Calculated properties

According to GGA-PBEsol, CdZnTe2 (P-4m2) has a volume per atom of 31.0 Å^3/atom.